{"compound": "SrCo2V2O8", "space_group": "I41cd", "method": "r²SCAN+U", "average on-site IFC (Sr) [N/m]": 67, "average on-site IFC (Co) [N/m]": 172, "average on-site IFC (V) [N/m]": 771, "average on-site IFC (O) [N/m]": 231}
{"compound": "Ge5F12", "space_group": "No. 14", "method": "r²SCAN+rVV10", "average on-site IFC (Ge) [N/m]": 262, "average on-site IFC (F) [N/m]": 125}
{"compound": "ThNCl", "space_group": "No. 129", "method": "DFT-r2SCAN", "average on-site IFC (Th) [N/m]": 268, "average on-site IFC (N) [N/m]": 202, "average on-site IFC (Cl) [N/m]": 54}
{"compound": "LaMg2TaN4", "space_group": "Pmn21", "method": "DFT-r2SCAN", "average on-site IFC (La) [N/m]": 188, "average on-site IFC (Mg) [N/m]": 151, "average on-site IFC (Ta) [N/m]": 633, "average on-site IFC (N) [N/m]": 234}
{"compound": "SrLaNiRuO6", "space_group": "Pc", "method": "r²SCAN+U", "average on-site IFC (Sr) [N/m]": 118, "average on-site IFC (La) [N/m]": 158, "average on-site IFC (Ni) [N/m]": 190, "average on-site IFC (Ru) [N/m]": 571, "average on-site IFC (O) [N/m]": 177}
{"compound": "InOBr", "space_group": "No. 59", "method": "r²SCAN+rVV10", "average on-site IFC (In) [N/m]": 223, "average on-site IFC (O) [N/m]": 187, "average on-site IFC (Br) [N/m]": 75}
{"compound": "CsAuS", "space_group": "Cmcm", "method": "r²SCAN+rVV10", "average on-site IFC (Cs) [N/m]": 32, "average on-site IFC (Au) [N/m]": 127, "average on-site IFC (S) [N/m]": 134}
{"compound": "Ce(SO4)2·4H2O", "space_group": "No. 70", "method": "r²SCAN+rVV10", "average on-site IFC (Ce) [N/m]": 311, "average on-site IFC (H) [N/m]": 248, "average on-site IFC (S) [N/m]": 1180, "average on-site IFC (O) [N/m]": 418}
{"compound": "Fe3OF5", "space_group": "No. 12", "method": "r²SCAN+U", "average on-site IFC (Fe) [N/m]": 220, "average on-site IFC (O) [N/m]": 233, "average on-site IFC (F) [N/m]": 105}
{"compound": "columbite-type Ta2MnO6", "method": "r²SCAN+U", "average on-site IFC (Mn) [N/m]": 129, "average on-site IFC (Ta) [N/m]": 564, "average on-site IFC (O) [N/m]": 240}
{"compound": "rocksalt RbBr", "space_group": "No. 225", "method": "r²SCAN+rVV10", "average on-site IFC (Rb) [N/m]": 30, "average on-site IFC (Br) [N/m]": 29}
{"compound": "Te3SeO8", "space_group": "No. 2", "method": "r²SCAN+rVV10", "average on-site IFC (Te) [N/m]": 366, "average on-site IFC (Se) [N/m]": 516, "average on-site IFC (O) [N/m]": 202}